| crystal | space group | case | theory | remark | substitution energy [eV] |
|---|---|---|---|---|---|
| Ti2GeSi3 | C222_1 | aluminum-on-germanium substitution, 1 in 4 | DFT-PBE | doubtful: it includes the strain energy of another functional's geometry | 0.1 |
| InAl3O6 | R3 | silicon-on-aluminum substitution (site 1 of 3), 1 in 12 | DFT (LDA) | doubtful: it includes the strain energy of another functional's geometry | 3.1 |
| NiCu2 | Fm-3m | manganese-on-nickel substitution, 1 in 8 | vdW-DF-cx | doubtful: it includes the strain energy of another functional's geometry | 0.6 |
| Ti4NbRu5 | P4/m | hafnium-on-titanium substitution, 1 in 12 | DFT-PBEsol | - | 0.2 |
| B2 IrAl | Pm-3m | Cd substituting for Al, 1 in 16 | MACE-MPA-0 (machine-learned potential) | - | 2.7 |
| PdNiGeSi | Pm | lead-on-germanium substitution (next to 2 Ge, 2 Ni and 4 Pd), 1 in 8 | DFT-PBE | doubtful: it includes the strain energy of another functional's geometry | 1.3 |
| ZrTiS4 | P-3m1 | phosphorus-on-sulfur substitution (next to 3 Zr), 1 in 16 | MACE-MPA-0+D3(BJ) (machine-learned potential) | - | 2.4 |
| Sn5Ge | P1 | Sb substituting for Sn (site 8 of 10), 1 in 20 | PBEsol+D3(BJ) | doubtful: it includes the strain energy of another functional's geometry | 0.4 |
| NaCu3TiSe4 | P-43m | magnesium-on-sodium substitution, 1 in 4 | DFT-PBE | - | 1.2 |
| BeCd3Zn2S6 | P3m1 | aluminum-on-cadmium substitution (site 1 of 3), 1 in 9 | DFT-PBEsol | - | 0.0 |
| Cu2Al5 | P-1 | gallium-on-aluminum substitution (next to 8 Al and 4 Cu), 1 in 25 | DFT (LDA) | - | 0.2 |
| WGeSi | I4mm | gallium-on-germanium substitution, 1 in 9 | DFT-PBEsol | - | -0.1 |
| HfZrC2 | P4/mmm | titanium-on-zirconium substitution, 1 in 8 | DFT-PBEsol | - | 0.4 |
| Ge2Si3C3Sn2 | P3m1 | nitrogen-on-carbon substitution (site 1 of 3), 1 in 9 | PET-OMAD-S (machine-learned potential) | - | -0.8 |
| Sn2Si5 | R3m | Sb substituting for Sn (site 1 of 4), 1 in 12 | PET-MAD-S 1.6 (machine-learned potential) | - | 0.2 |
| MgZnSiO4 | Imma | aluminum-on-silicon substitution, 1 in 8 | DFT (LDA) | doubtful: it includes the strain energy of another functional's geometry | 0.6 |
| TiNb3Mo2C3 | P3m1 | V substituting for Ti, 1 in 4 | DFT-PBE | - | 0.4 |
| Ir4Mn3Al | Im-3m | germanium-on-manganese substitution, 1 in 12 | PET-OMat-S (machine-learned potential) | - | -0.2 |
| VMoN2 | P63/mmc | Ni substituting for V, 1 in 8 | MACE-MPA-0 (machine-learned potential) | - | 2.5 |
| InGaO3 | R-3 | Cd substituting for Ga, 1 in 8 | MACE-MPA-0 (machine-learned potential) | - | 3.0 |
| Li2Cu2SeTe | P4mm | bromine-on-tellurium substitution, 1 in 4 | revTPSS | doubtful: it includes the strain energy of another functional's geometry | 0.4 |
| Ge3Si3N8 | Pm | Al substituting for Si (site 1 of 3), 1 in 6 | DFT (r2SCAN) | doubtful: it includes the strain energy of another functional's geometry | 1.2 |
| Ti3AlC | Pm-3m | lanthanum-on-titanium substitution, 1 in 24 | DFT (r2SCAN) | doubtful: it includes the strain energy of another functional's geometry | 3.5 |
| CoNi2Si6 | Immm | aluminum-on-silicon substitution (next to 2 Co and 2 Ni), 1 in 24 | DFT (r2SCAN) | - | -0.4 |
| HfZr | P-6m2 | Sc substituting for Zr, 1 in 18 | DFT-PBE | - | -0.1 |
| perovskite potassium magnesium fluoride | Pm-3m | sodium-on-potassium substitution, 1 in 7 | DFT (r2SCAN) | - | 0.6 |
| Sc3In2N5 | Immm | tin-on-scandium substitution (site 1 of 2), 1 in 9 | DFT-PBEsol | doubtful: it includes the strain energy of another functional's geometry | 6.1 |
| Nb4C2PS | P-6m2 | nitrogen-on-carbon substitution, under +2.4% of biaxial strain in the (0001) plane, 1 in 8 | MACE-MPA-0 (machine-learned potential) | - | -0.7 |
| dolomite-type SrB2SnO6 | R-3 | In substituting for Sn, 1 in 4 | r2SCAN+rVV10 | - | 2.5 |
| rock-salt LiBr | Fm-3m | Te substituting for Br, 1 in 16 | AM05 | - | 3.5 |
| CdSnF6 | R-3 | Ga substituting for Cd, 1 in 4 | DFT-PBEsol | - | 0.1 |
| NbW3Se8 | P-6m2 | As substituting for Se (site 2 of 4), 1 in 24 | r2SCAN+rVV10 | - | 1.6 |